DFT results

VASP (PBEsol) gives GaSe, doped with 10^17.5 cm⁻³ Cd, grown at 900 °C with anion share 1 a log10 p (cm^-3) of 17.26, an acceptor ionisation energy of 0.0635 eV and a supersaturation of the dopant of -0.233 eV.

Our DFT code (r2SCAN) gives aluminum-doped 4H-SiC with a doping concentration of 10^17.8 cm⁻³, grown at 1875 °C, an anion share of 1 and a hydrogen pressure of 10^−3.5 bar (remark: hydrogen from H2 or its compound with the anion, whichever gives it the lower chemical potential) a log10 p (cm^-3) of 17.31, an acceptor ionisation energy of 0.160 eV, a log10 of the compensating charge density in cm⁻³ of 12.31 and a supersaturation of the dopant of -1.76 eV.

VASP (PBEsol with hybrid band edges) gives Si-doped (10^19 cm⁻³) BAs alloyed with 25% BP and grown at 880 °C with an anion share of 0.2 a log10 p (cm^-3) of 18.97, an acceptor ionisation energy of 0.0552 eV and a supersaturation of the dopant of 0.134 eV.

VASP (PBEsol with hybrid band edges) gives SnS, doped with 10^19.05 cm⁻³ Na, grown at 350 °C with anion share 1 a log10 p (cm^-3) of 19.07, an acceptor ionisation energy of 0.00140 eV and a supersaturation of the dopant of -0.224 eV.

Our DFT code (r2SCAN) predicts that a crystal of MoTe2 grown at anion share 0.6 and a temperature of 800 °C, with niobium doping of 10^20.46 per cm³ has a log10 p (cm^-3) of 20.46, an acceptor ionisation energy of 0.0649 eV, a log10 of the solubility limit in cm⁻³ of 21.07 and a supersaturation of the dopant of -0.282 eV.

HSE (33% exact exchange) defect energies in mass action gives a crystal of GaSb with zinc doping of 10^19.56 per cm³, thermally annealed at 400 °C following 550 °C growth at anion share 0.75 under hydrogen at 10^−1 bar a log10 p (cm^-3) of 19.56, a log10 of the compensating charge density in cm⁻³ of 15.01 and a supersaturation of the dopant of -0.426 eV.

Our DFT code (r2SCAN) predicts that a crystal of CdTe grown at anion share 0.2 and a temperature of 800 °C, with phosphorus doping of 10^19.5 per cm³ has a log10 p (cm^-3) of 19.50, an acceptor ionisation energy of 0.0498 eV, a log10 of the compensating charge density in cm⁻³ of 17.13 and a supersaturation of the dopant of -0.0388 eV.

VASP (PBEsol with hybrid band edges) gives ZnTe, doped with 10^19.3 cm⁻³ P, grown at 1000 °C with anion share 0.4 a log10 p (cm^-3) of 19.29, an acceptor ionisation energy of 0.0447 eV, a log10 of the compensating charge density in cm⁻³ of 17.5 and a supersaturation of the dopant of 0.0347 eV.

HSE (33% exact exchange) defect energies in mass action gives sodium-doped SnSe with a dopant concentration of 10^19.9 cm⁻³, grown at 700 °C with anion share 1 and a hydrogen partial pressure of 10^−3 bar a log10 p (cm^-3) of 20.05 and a supersaturation of the dopant of -0.0579 eV.

HSE (33% exact exchange) defect energies in mass action predicts that a crystal of CuBr grown at anion share 0.74 and a temperature of 190 °C, with sodium doping of 10^16 per cm³ has a log10 p (cm^-3) of 17.74, a log10 of the compensating charge density in cm⁻³ of 12.84, a log10 of the solubility limit in cm⁻³ of 14.62 and a supersaturation of the dopant of 0.126 eV.

Our DFT code (r2SCAN) predicts that a cubic BN crystal with 10^19.78 beryllium atoms per cubic centimeter, grown at 1700 °C and anion share 1 in a hydrogen ambient of 10^−1 bar and subsequently heat-treated at 700 °C (remark: hydrogen from H2 or its compound with the anion, whichever gives it the lower chemical potential) has a log10 p (cm^-3) of 19.54, an acceptor ionisation energy of 0.174 eV, a log10 of the solubility limit in cm⁻³ of 19.79 and a supersaturation of the dopant of -0.00684 eV.

Our DFT code (r2SCAN) gives a crystal of GaAs with beryllium doping of 10^16.4 per cm³, thermally annealed at 400 °C following 500 °C growth at anion share 0.7 under hydrogen at 10^−1 bar a log10 p (cm^-3) of 16.39 and a supersaturation of the dopant of -1.10 eV.

Our DFT code (r2SCAN) predicts that a crystal of BP grown at anion share 0.7 and a temperature of 1100 °C, with silicon doping of 10^18 per cm³ has a log10 p (cm^-3) of 17.73, an acceptor ionisation energy of 0.0762 eV and a supersaturation of the dopant of 0.0514 eV.

Our DFT code (r2SCAN) gives a solid solution of 3 mol% MgTe in ZnTe, Li-doped at a level of 10^18.3 cm⁻³, grown under hydrogen (10^0 bar, 1000 °C, anion share 0.55) and thermally annealed at 450 °C a log10 p (cm^-3) of 18.66, a log10 of the solubility limit in cm⁻³ of 20.64 and a supersaturation of the dopant of -0.779 eV.

HSE06 defect energies with mass action predicts that WS2, doped with 10^20.54 cm⁻³ Ta, grown at 1100 °C with anion share 0.6 has a log10 p (cm^-3) of 20.54 and a supersaturation of the dopant of -0.153 eV.

Our DFT code (r2SCAN) gives ZnSe, doped with 10^19 cm⁻³ Li, grown at 1000 °C with anion share 1 a log10 p (cm^-3) of 18.68 and a supersaturation of the dopant of -0.658 eV.

Our DFT code (r2SCAN) predicts that a crystal of GaP grown at anion share 0.7 and a temperature of 1000 °C, with magnesium doping of 10^18.4 per cm³ has a log10 p (cm^-3) of 18.30 and a supersaturation of the dopant of -0.440 eV.

Our DFT code (r2SCAN) predicts that 10^20.22 cm⁻³ Al-doped germanium grown at a temperature of 900 °C has a log10 p (cm^-3) of 20.22 and a supersaturation of the dopant of -0.488 eV.

Our DFT code (r2SCAN) predicts that a crystal of GaAs grown at anion share 1 and a temperature of 500 °C, with zinc doping of 10^16.6 per cm³ has a log10 p (cm^-3) of 16.59, an acceptor ionisation energy of 0.0222 eV, a log10 of the solubility limit in cm⁻³ of 19.65 and a supersaturation of the dopant of -0.880 eV.

VASP (PBEsol) gives CuAlS2:Be (N_Be = 10^19.58 cm⁻³, T_growth = 450 °C, anion share = 1, Cu share = 0.5) a log10 p (cm^-3) of 19.54, a log10 of the compensating charge density in cm⁻³ of 15.44 and a supersaturation of the dopant of -0.124 eV.

VASP (PBEsol with hybrid band edges) predicts that a crystal of SnS grown at anion share 1 and a temperature of 700 °C, with silver doping of 10^20.3 per cm³ has a log10 p (cm^-3) of 20.28, an acceptor ionisation energy of 0.00140 eV, a log10 of the compensating charge density in cm⁻³ of 18.05 and a supersaturation of the dopant of 0.171 eV.

VASP (PBEsol with hybrid band edges) gives 10^20.05 cm⁻³ Ga-doped germanium grown at a temperature of 700 °C a log10 p (cm^-3) of 20.05, a log10 of the compensating charge density in cm⁻³ of 12.63 and a log10 of the solubility limit in cm⁻³ of 20.49.

HSE (33% exact exchange) defect energies in mass action gives a crystal of AlSb grown at anion share 0 and a temperature of 900 °C, with germanium doping of 10^19.7 per cm³ a log10 p (cm^-3) of 19.69, a log10 of the solubility limit in cm⁻³ of 19.99 and a supersaturation of the dopant of -0.134 eV.

VASP (PBEsol with hybrid band edges) predicts that CuInSe2:Cd (N_Cd = 10^18 cm⁻³, T_growth = 600 °C, anion share = 1, Cu share = 1) has a log10 p (cm^-3) of 17.22 and a supersaturation of the dopant of -0.642 eV.